DFT results

amorphous mixed oxide of indium, gallium and zinc in the atomic proportions 3:1:1, In atom (bonded to 5 O; 3.76 Å from the defect) at interstitial H (charge -1; as H on metal; nearest metals In at 1.8 Å, Ga at 1.8 Å, In at 3.1 Å, Ga at 3.1 Å and In at 3.4 Å); r²SCAN (remark: such values missed their lab check, which had only other elements; a learned potential made the glass; usually not the lowest form at this charge); quadrupole coupling constant C_Q of ¹¹⁵In: 180 MHz; asymmetry parameter η of the electric field gradient tensor: 0.72